DFT results

Task: estimate the DFT-r2SCAN result for Ta7Cr6 (R-3m).
Answer: magnetisation μ_0M 0.014 T and Fermi-level spin polarization 0.0 %